r2SCAN meta-GGA gives Yb2O2Se (P-3m1, No. 164) a magnetisation of 0.25 T and a spin polarisation at Fermi level of -84 %.

r2SCAN meta-GGA predicts that intermetallic HfZr2Pt9 (P4/mmm, No. 123) has a states at the Fermi level of 0.076 per eV per atom.